Calculated properties

LuNaSSe (#109), +0.5% uniaxial strain along [110] by PBE+D3 -> volume 22 Å³ per atom